First-principles data

Ta$_{2}$RuNi$_{5}$ (Cmmm) by PBEsol => density of states within about 0.4 eV of the Fermi level 0.537 states/eV per atom, shear modulus (Hill average) 122.4 GPa, Young's modulus (Hill average) 316.3 GPa, highest zone-centre vibration of the computed cell 278.3 cm⁻¹, Poisson's ratio (Hill average) 0.292, longitudinal speed of sound in a polycrystal 5.722 km/s
Ru$_{3}$CoAl$_{4}$ (P4/mmm), point defect Fe$_{\mathrm{Co}}$, 1 out of 4 by HSE06 => density of states within about 0.4 eV of the Fermi level 0.510 states/eV per atom
YIr$_{6}$Ge$_{3}$Si (P$\bar{6}$m2) by AM05 => density of states within about 0.4 eV of the Fermi level 0.368 states/eV per atom
Mg$_{2}$NiCu$_{3}$ (R$\bar{3}$m), point defect Ca$_{\mathrm{Mg}}$, 1 out of 8 by vdW-DF3-opt2 => density of states within about 0.4 eV of the Fermi level 0.392 states/eV per atom
TiMoN$_{2}$ (P6$_{3}$/mmc), point defect W$_{\mathrm{Mo}}$, 1 out of 8 by PBEsol => density of states within about 0.4 eV of the Fermi level 0.395 states/eV per atom
Sc$_{4}$Rh$_{8}$TlInAl$_{2}$ (I4/mmm) by PBEsol => density of states within about 0.4 eV of the Fermi level 0.289 states/eV per atom, shear modulus (Hill average) 80.93 GPa, Young's modulus (Hill average) 210.2 GPa, highest zone-centre vibration of the computed cell 332.3 cm⁻¹, energy of mixing from Sc2Rh4InAl and Sc2Rh4TlAl in the P4/mmm structure 0.160 meV/atom, Poisson's ratio (Hill average) 0.299
SrCaMnBiO$_{6}$ (Cm) by TASK => density of states within about 0.4 eV of the Fermi level 0.133 states/eV per atom, spin polarisation near the Fermi level -11.25 %, largest spin moment on one atom 3.334 μB
Ba$_{2}$SrRuO$_{6}$ (R$\bar{3}$) by MS-PBEl (remark: not the ground state) => density of states within about 0.4 eV of the Fermi level 0.352 states/eV per atom, spin polarisation near the Fermi level 96.14 %, largest spin moment on one atom 1.352 μB